Simulation summary

crystal; case; theory; remark; segregation energy relative to the film center (negative if favorable) [eV per La]
vacuum-separated HfO₂ (010) slab containing 6 cation planes and constructed from the non-centrosymmetric orthorhombic structure (space group Pca2_1); polar axis c, 2×1 cell, bare, doped with 2 La for Hf and 1 O vacancy per 53 Å² cell, dopants in the second cation layer at the face with the higher vacuum level before doping; r²SCAN+rVV10; "this method missed its lab check; includes the doped film's leaving its phase with the dopants in the middle"; -0.042
vacuum-separated Hf₀.₅Zr₀.₅O₂ (001) slab containing 6 cation planes and constructed from the non-centrosymmetric orthorhombic structure (space group Pca2_1); polar c axis, alternate Hf and Zr layers, 1 × 2 in-plane cell, OH⁻/H⁺ passivation (2 of each, OH⁻ on the positive face, H⁺ on the negative face), 2 La-for-Hf substitution and 1 O vacancy per 53 Å² cell, dopants in the outermost cation plane at the negative face; one-shot HSE06 on r²SCAN+rVV10 orbitals and geometries; "the same calculation in r2SCAN+rVV10 missed its lab check; includes a rearrangement of a face with the dopants in the middle"; -0.864